First-principles data

We ran HISS+SOC on InSbSnS(11-20) surface in R3m (4.8 Å thick film) and found that its calculated smallest direct gap is 2.010 eV.

When ordered Cd0.8Hg0.2Se in I-4m2 is calculated with HSEsol, the calculated smallest direct gap is 0.953 eV.

We ran HSE12 on BaMgY2O5 in Immm and found that its calculated smallest direct gap is 4.954 eV.

When BaBF5(100) surface in Pmn21 (9.9 Å thick film) is calculated with hybrid DFT (HSE06), the calculated smallest direct gap is 8.606 eV.

When Cs2K2CdP2(11-20) surface in R-3m (8.6 Å thick film) is calculated with hybrid DFT (HSE06), the calculated smallest direct gap is 0.867 eV.

We ran HISS on Hg2InSe(110) surface in C2/m (3.9 Å thick film) and found that its calculated smallest direct gap is 1.284 eV.

When CsPb2Cl5 in Immm is calculated with hybrid DFT (HSE06), the calculated smallest direct gap is 4.598 eV.

We ran hybrid DFT (HSE06) on SrN6 in Fddd and found that its calculated smallest direct gap is 5.007 eV.

We ran TASK on Cs2NbBr2I4(110) surface in C2/m (13.6 Å thick film) (remark: doubtful: the gap is so narrow that the bands may be crossed or inverted) and found that its calculated smallest direct gap is 0.092 eV.

When a sheet of ordered Hf0.6Zr0.4Se2 in C2/m (1-layer-thick film) is calculated with HSE06+D3, the calculated smallest direct gap is 1.262 eV.

We ran hybrid DFT (HSE06) on CsTlTe(11-20) surface in P3m1 (14.9 Å thick film) and found that its calculated smallest direct gap is 1.808 eV.

When a sheet of GaAlS3 in Cmc21 (1-layer-thick film) is calculated with HSEsol, the calculated smallest direct gap is 3.993 eV and the hole mass (harmonic mean over directions) is 0.538 m_e.